Calculated properties

## alpha-PbO2-type SnO2 [#60], phosphorus atom occupying an oxygen lattice site (P_O), 1/16 substitution
DFT-r2SCAN results
unit-cell edge length a: 4.724 angstrom
lattice constant b: 6.017 angstrom
cell parameter along the c axis: 5.413 angstrom
average distance from the dopant site to its 3 nearest neighbors: 2.186 angstrom
ΔV/V (per-atom volumes): 7.888 %

## Fe3Co [#12], zinc atom occupying an iron lattice site (Zn_Fe) (site 2 of 3), 1/24 substitution
DFT-PBEsol results
D(E) averaged from about 0.4 eV below to about 0.4 eV above EF: 0.765 states/eV per atom
electron spin polarization in an energy window around EF: 4.02 %
total spin magnetic moment of the cell: 68.35 Bohr magnetons
maximum local spin moment: 2.584 Bohr magnetons

## AgCu2PS4 [#31], iron atom occupying a copper lattice site (Fe_Cu), 1/8 substitution
DFT-HSE06 results
calculated widest gap in the density of states around EF: 1.647 eV
calculated ε(lowest unoccupied) − ε(highest occupied): 1.647 eV
total spin magnetic moment of the cell: 3 Bohr magnetons
maximum local spin moment: 2.825 Bohr magnetons

## Pd3Au2In2Sn [#160], (11-20)-oriented surface, 6.6 Å thick
DFT-r2SCAN results
remark: doubtful
D(E) averaged from about 0.2 eV below to about 0.2 eV above EF: 0.506 states/eV per atom

## ZnP2 [#33], (010)-oriented surface, 5.1 Å thick
DFT (LDA) results
remark: doubtful: it includes the strain energy of another functional's geometry
γ_surf: 1.18 J m⁻²

## ZrTiSe4 [#10], niobium atom occupying a zirconium lattice site (Nb_Zr), 1/4 substitution
PET-OMat-S (machine-learned potential) results
remark: doubtful: it includes the strain energy of another functional's geometry
substitution energy E_sub: 1.67 eV

## Hf4SSe7 [#6], neutral selenium-site vacancy (V_Se) (site 3 of 7), 24-atom supercell
r2SCAN+D3(BJ)-ATM results
remark: doubtful: the moment doesn't fit the electron count, so bands are partly filled on this k-mesh
total spin magnetic moment of the cell: 1.685 Bohr magnetons
maximum local spin moment: 0.208 Bohr magnetons

## Sc4S5Se [#12]
DFT-HSE06 results
calculated energy band gap: 1.02 eV

## Sc4TiIr5 [P4/mmm]
HSEsol results
remark: doubtful
D(E) averaged from about 0.2 eV below to about 0.2 eV above EF: 0.297 states/eV per atom

## rhombohedral BiAlO3, tellurium atom occupying an aluminum lattice site (Te_Al), 1/8 substitution
DFT-HSE06 results
calculated widest gap in the density of states around EF: 1.155 eV
calculated ε(lowest unoccupied) − ε(highest occupied): 1.155 eV
total spin magnetic moment of the cell: 1 Bohr magnetons
maximum local spin moment: 0.174 Bohr magnetons

## CsLaSTe [R3m], (11-20) surface, 6.7 Å film
DFT-PBEsol results
IP: 3.91 eV

## MnCo5Ni4 [#47]
DFT-PBEsol results
remark: doubtful
D_calc: 9.378 g/cm^3
mean nearest-neighbour distance: 2.423 angstrom
unit-cell edge length a: 2.429 angstrom
lattice constant b: 3.499 angstrom
cell parameter along the c axis: 12.17 angstrom
mean nearest-neighbour (NN) distance of cobalt for a coordination number of 12: 2.446 angstrom